Computed values

| formula | space group | theory | remark | result |
|---|---|---|---|---|
| FeMg26O27 | Fm-3m, #225 | DFT-r2SCAN | the magnetic order is undecided | maximum local magnetic moment 3.38 μB; J_s 0.09 T |
| FeSi31 | I-43m | DFT-r2SCAN | - | maximum local magnetic moment 3.01 μB; J_s 0.07 T |
| CoMg26O27 | Fm-3m, #225 | DFT-r2SCAN | the magnetic order is undecided | maximum local magnetic moment 2.55 μB; J_s 0.07 T |
| Os2CeB2 | Fddd, #70 | r²SCAN+rVV10 | the magnetic order is undecided | maximum local magnetic moment 0.46 μB; J_s 0.06 T; magnitude of the spin polarization at the Fermi level 65 %; FM stabilisation energy against the most favourable competing order 3 meV per magnetic atom |
| Co2SrGe2 | I4/mmm, #139 | r²SCAN+rVV10 | - | maximum local magnetic moment 1.31 μB; J_s 0.00 T; magnitude of the spin polarization at the Fermi level 0.0 %; FM stabilisation energy against the most favourable competing order -23 meV per magnetic atom |